Computed values

wurtzite ZnO, (Na_Zn–S_O) defect complex, net charge +1 e | r²SCAN (remark: such values missed their lab check) | O 1s initial-state CLS (binding-energy scale, perfect-crystal reference) of one atom at a distance of 1.5 Å from the defect centre: 1.52 eV | initial-state O 1s core-level shift (CLS) in binding energy vs. pristine bulk, mean over 2 atoms 2.4 Å from the defect centre: -0.62 eV | O 1s initial-state CLS (binding-energy scale, perfect-crystal reference) of one atom at a distance of 3.4 Å from the defect centre: 0.19 eV | O 1s initial-state CLS (binding-energy scale, perfect-crystal reference) of one atom at a distance of 3.7 Å from the defect centre: 0.74 eV | O 1s initial-state CLS (binding-energy scale, perfect-crystal reference) of one atom at a distance of 3.8 Å from the defect centre: 0.71 eV | O 1s initial-state CLS (binding-energy scale, perfect-crystal reference) of one atom at a distance of 3.9 Å from the defect centre: 0.37 eV
one Bi adatom at the triangular-microfaceted B step of the Pd(111) surface | transition-state theory on PBEsol (remark: the same calculation in r2SCAN+rVV10 missed its lab check on barriers; the program warned about an electronic state; only a scale, as the barrier is under 3 kT) | per-path rate constant for adatom hopping on the terrace at 250 °C: 1.2e+11 s⁻¹ | per-path rate constant for adatom hopping on the terrace at 400 °C: 2.1e+11 s⁻¹
cubic IrAl (#221), Ni diffusion by exchange with a vacancy, substitutional on the Ir site, paired with V_Ir | r²SCAN (remark: not checked against measurements; the ideal crystal is unstable in this method; may not be converged with the cell's size) | solute–vacancy binding energy (positive = attractive): -0.17 eV
interstitial O near the interface of SiO2 on 4H-SiC(11-20), 1.4 Å into the 4H-SiC from interface 1, bonded to 2 Si at charge +2, bonded to 3 Si at charge -2, Fermi level at the VBM of 4H-SiC, against O2 molecules | HISS (remark: one site in one model; includes a wider rearrangement of the stack; its rebonding leaves an atom further out short of a bond; the defect moves or rebonds away from this site; not checked against measurements) | formation energy of the +2 charge state: -2.64 eV | formation energy of the +1 charge state: -2.55 eV
bare RuO2(110), ordered monolayer of the thiol C8H18S (R-SH → RS* + H*, R = octyl, H* on a surface anion), 2.55 molecules per nm², 1 per cell | rev-vdW-DF2 (remark: this kind of calculation missed its lab check; r2SCAN+rVV10's magnetism here may be an artefact; without spin, though the layer may be magnetic) | monolayer thickness (top atom of the uncoated surface to top atom of the molecules, excluding H): 5.4 angstrom
clean Al(111) surface, band of the bend of CH bonded to two C and Ru (the 5th highest in wavenumber of 6 such; 2 modes per cell) at the reacting site after the step RuCp2 → Ru(C5H5)* + C5H5*, supercell cross-section 1.1 nm² | r2SCAN+rVV10 (remark: not checked against measurements; the product may have lower forms) | infrared intensity per cell for polarization perpendicular to the surface: 0.2 km/mol
a rearranged form of fluorinated monoclinic HfO2(-111), with F, after adsorbing 4.6 HF per nm², 1.31 nm² cell | r2SCAN+rVV10 (remark: a rebuilt layer, which a real surface needn't reach; from a provisional projection) | baseline mean ICOHP per surviving O–Hf back bond, prior to modification, surface O that goes on to bond 1 added H: -5.17 eV | final-state average ICOHP of the unbroken back bonds to Hf of surface O atoms having 1 added H neighbors: -4.54 eV
parallel bilayer of WSi2N4 in AbBcBbA AbBcBbA stacking, out-of-plane pressure of 4 GPa, stacking labeled bottom to top, anions in uppercase | rev-vdW-DF2 (remark: not checked against measurements) | energy (enthalpy) relative to AbBcBbA BcCaCcB stacking: 138.55 meV per unit cell | van der Waals gap (distance between facing atomic planes): 3.143 angstrom
Ge-Ge bond breaking in Ge(OH)-Ge by OH⁻ in water, corner site, ten-atom Ge cage with H termination, (111)-face cluster model, with 3 extra water molecules treated explicitly, 1 mol L⁻¹ etchant, direct pathway involving no adduct | ωB97M-V/SMD//B3LYP-D4 (remark: this method missed its lab check; the change with temperature is unreliable; ωB97M-V's barriers for Ge and SiGe are far above those from measured etch rates) | overall free-energy barrier ΔG‡ (80 °C, largest climb from the reactants or any earlier minimum): 104.4 kJ mol⁻¹ | decadic logarithm of the Eyring–Polanyi rate per bond in s⁻¹ at 80 °C with etchant at 1 mol dm⁻³: -2.6
reaction W((CH3)3CN)2(N(CH3)2)2(g) + 2 NH3(g) → W(s) + 3 HN(CH3)2(g) + 3 CH3NCH2(g) | ωB97M-V with measured sublimation enthalpies (remark: this method missed its lab check) | Δ_rH(298 K): 4.16 eV
w-AlN, (Ga_Al–V_N) defect complex, net magnetization 1 μB (q = 0), 0 μB (q = -1), metastable geometry for q = 0 | DD-r2SCAN | transition level ε(-1/0) measured from the VBM: 5.12 eV | transition level ε(-1/0) measured down from the CBM: 1.53 eV
InGaZnO4 (amorphous), one N2 molecule | rev-vdW-DF2 on r2SCAN+rVV10 geometries (remark: not checked against measurements; a learned potential made the glass) | E_sol (most stable site, vs. free gas, < 0 if bound, median of 5 cells): 1.33 eV
TiN(111) with a full layer of NH in place of the next N layer, band of the antisymmetric Ti-N stretch of NH bonded to three Ti (mixed with the antisymmetric Ti-N stretch of N bonded to Mo and three Ti; 13 modes per cell) at the reacting site after the step N-H* + MoO2Cl2 → N-MoO2Cl* + HCl, supercell cross-section 0.9 nm² | r2SCAN+rVV10 (remark: an idealized termination; the product may have lower forms) | average length of the bonds undergoing the stretching vibration: 2.022 angstrom | bond-parallel Cartesian force constant k_∥ between the two bonded atoms: 4.1 eV/Å²
protolytic ligand exchange Al(CH3CH(CH3)O)(CH3)2 + CH3CH2OH → Al(CH3CH2O)(CH3)2 + CH3CH(CH3)OH in the gas phase | ωB97X-D3(BJ) | entropy of the singlet transition state relative to the separated reactants at 298 K and 1 bar: -196.4 J/(mol K) | ΔZPE‡ (singlet, relative to separated reactants): -2.8 kJ mol⁻¹
attack of HF2⁻(aq) that breaks the Hf–O bond of Hf(OH)3-OSi(OH)3 (a cluster representing hafnium silicate), 3 additional explicit water molecules, 1 M etchant, pathway in which the metal first binds the incoming group | LC-ωPBE-D3(BJ)/SMD//B3LYP-D4 (remark: this method missed its lab check; includes the metal's uptake of water; the metal may hold too few waters; forms with a further bridge, which can be much lower, were left out) | Gibbs free energy of TS2 (Hf–F bond formation) relative to the separated reactants at 25 °C: -51.6 kJ mol⁻¹
hexagonal Hf (#194), Cr_Hf center | PBEsol on r2SCAN geometries (remark: not checked against measurements) | heat of solution of Cr from bulk chromium: 1.32 eV
hexagonal Pd2Si (#189), V_Si–Cl complex, most stable of the nonequivalent Si vacancy sites, Cl neighboring 9 Pd | PBEsol on rescaled r2SCAN geometries (remark: not checked against measurements) | interstitial Cl–vacancy binding energy without zero-point correction (positive = attractive): 2.79 eV | E_b(Cl–vacancy) for interstitial Cl (positive = bound, incl. r²SCAN ZPE): 2.79 eV
monolayer α-In2Se3-type In2SeTe2 whose planes run Te, In, Se, In, Te from the bottom, in a form that is polar, but stacked as AbBaC, on the polar form's lattice | r2SCAN+rVV10 (remark: not checked against measurements) | energy relative to the polar form: 14.00 meV per 5-atom cell
a shorted capacitor of polar (Pca21) Hf0.5Zr0.5O2 (001) between RuAl(110) electrodes, 8 cation planes thick, ordered alloy, CsCl-type RuAl strained to fit the film, abrupt single-domain model, polarization counted from cubic fluorite, with 1/2 F added for each outermost cation at its top interface, polarized away from the top interface | RPBE on r2SCAN+rVV10 geometries (remark: the same calculation in HSE06 missed its lab check) | electron SBH at the interface on the tail side of the polarization vector: 1.36 eV | E_C − E_F at the interface that the polarisation points towards: 1.55 eV | hole injection barrier at the electrode from which the polarization points away: 2.80 eV | p-type Schottky barrier with polarisation pointing towards the interface: 2.61 eV
cubic Ni3Si (#221), Br_i center, most stable site, Br takes a site of Si and pushes that atom out, Br next to 10 Ni, one Si atom moved from its own site to a site of Ni, host Ni displaced off the lattice sites, Br taken from Br2 gas | RPBE on rescaled r2SCAN geometries (remark: not checked against measurements; the small cell strains the interstitial, raising its energy) | solution energy without ZPE correction: 7.20 eV | solution energy with zero-point vibrational energy (ZPVE) evaluated at the r2SCAN level: 7.23 eV
a-In-Ga-O (cation ratio In:Ga = 1:5), O atom (bonded to 3 Ga at 1.82 to 2.00 Å), pristine, quenched model 4 | r2SCAN with semicore states (remark: such values missed their lab check; a learned potential made the glass) | ¹⁷O QCC (C_Q): 4.84 MHz
amorphous InGaZnO_x (In/Ga/Zn molar ratio 1/3/6), O atom (bonded to 1 Ga and 2 Zn; 3.78 Å from the defect) at interstitial H (charge +1; as a hydroxyl; nearest metals Zn at 2.5 Å, Ga at 2.7 Å, In at 2.8 Å, Zn at 3.0 Å and Zn at 3.1 Å) | HSE06 on r2SCAN geometries (remark: such values missed their lab check; a learned potential made the glass) | ¹⁷O QCC (C_Q): 5.17 MHz
amorphous InGaZnO_x (In/Ga/Zn molar ratio 1/3/2), O atom (neighbours Ga at 1.85 Å (which has 4 O), Ga at 1.90 Å (4 O), Zn at 1.92 Å (4 O); 2.28 Å from the defect) at an O vacancy (charge 0; the missing O was bonded to 1 In, 1 Ga and 2 Zn; nearest metals In at 1.5 Å, Zn at 1.8 Å, Ga at 2.0 Å, Zn at 2.5 Å and Ga at 3.6 Å), broadened by 1 eV, energy scale aligned to the experimental peak of ZnO | r2SCAN with a full core hole (remark: such values missed their lab check; a learned potential made the glass) | X-ray absorption onset E_onset at the O K edge (0.25 Mb criterion): 532.31 eV | center of gravity of the O K-edge absorption from 528 to 548 eV: 538.63 eV | energy of the 1st of 2 peaks in the oxygen K-edge X-ray absorption spectrum: 534.3 eV | photon energy of O K-edge absorption peak 2 of 2: 541.7 eV
MoH2Cp2 adsorbed on Mo(110) precovered with 11.4 O per nm², cell cross-section 1.75 nm^2 | rev-vdW-DF2 (remark: this method missed its lab check on clean surfaces; an adsorbate's ring lies on the surface, and has nearly left its metal; the layer has a lower arrangement that the search missed) | adsorption energy, with more negative values meaning stronger binding: -2.33 eV
the reaction N2H4* → NH2NH* + H* on Rh(111) precovered with 1.9 (EtCp) per nm², 1.57 nm² cell | rev-vdW-DF2 (remark: this method missed its lab check on clean surfaces' barriers) | transition-state energy relative to the adsorbed reactant: 0.81 eV | reverse E_a relative to isolated adsorbed products: 1.11 eV
diamond(111):H at full coverage (one H per topmost C atom), ordered monolayer of the alkyne C10H18 (C-H* + R-C≡CH → C-CH=CHR*, R = octyl), coverage 3.65 molecules nm⁻², 1 per surface cell | rev-vdW-DF2 (remark: this kind of calculation missed its lab check) | monolayer thickness (top atom of the uncoated surface to top atom of the molecules, excluding H): 9.5 angstrom
diamond cubic Si (#227), (B_Si–Si_i) defect complex, spin-polarized, total moment 1 μB at charge state 0 and 0 μB at charge state -1 | DD-r2SCAN + one-dimensional multiphonon theory with HSE06 coupling (remark: one charge is never the lowest (negative U); such values missed their lab check badly, and real capture can be far faster) | σ_n(T = 300 K) for direct multiphonon capture of an electron at a defect of charge 0: 1.5e-14 cm²
bare rutile SnO2(110), etch step *Sn + *OH + HCl(g) → *Sn-Cl + H2O(g) (HCl turning OH into H2O; once the site has reacted with 1 HCl), 1.29 nm² cell | rev-vdW-DF2//r2SCAN+rVV10 (remark: not checked against measurements; a better way to the gas may need less; no saddle was found; sensitive to the slab's thickness) | overall energy barrier (largest increase from any state to a subsequent one, including desorption): 2.01 eV
AlClI3(ads) → AlI3(ads) + Cl(ads) on Al-terminated D023-ZrAl3(110) | harmonic transition-state theory on RPBE//rev-vdW-DF2 (remark: an earlier saddle may be higher) | log10(k_1/s⁻¹), forward step, T = 200 °C: 3.0 | log10(k_1/s⁻¹), forward step, T = 300 °C: 4.6 | log10(k_1/s⁻¹), forward step, T = 400 °C: 5.8 | base-10 logarithm of the per-site reverse rate constant in s⁻¹ at 300 °C and unit coverages: -3.4
short-circuited Ir/o-Hf0.5Zr0.5O2/Ir heterostructure (polar Pca2_1 phase, all layers (111)-oriented), 6 cation planes thick, ordered alloy, fcc Ir strained to fit the film, abrupt single-domain model, polarization counted from cubic fluorite, with 1/2 O removed and 1/2 N added for each outermost cation at its top interface, polarized toward the top interface | RPBE on r2SCAN+rVV10 geometries (remark: not checked against measurements) | ΔΦ_Bn (top interface, vs. stoichiometric interface): -0.49 eV
reaction Ni(tmeda)Cl2* → Ni(tmeda)Cl* + Cl* on Ni/Si-terminated NiSi(111) precovered with 3.9 I per nm², 1.54 nm² cell, tmeda: tetramethylethylenediamine | RPBE//rev-vdW-DF2 (remark: may be bound too weakly, as this method favours another spin; it binds differently on the clean surface) | change in apparent activation energy relative to the clean surface, both measured from the gas phase: 1.15 eV
a-Ga-Zn-O (cation ratio Ga:Zn = 5:1), Ga atom (bonded to 6 O; to 5 O without the defect; 2.61 Å from the defect) at interstitial H (charge -1; as a hydroxyl; nearest metals Zn at 2.2 Å, Ga at 2.6 Å, Ga at 2.7 Å, Ga at 2.8 Å and Ga at 2.9 Å) | r²SCAN (remark: such values missed their lab check; a learned potential made the glass; metals trap two of the electrons; includes a lasting rearrangement of the glass) | C_Q(⁷¹Ga): -23.0 MHz | η (EFG): 0.36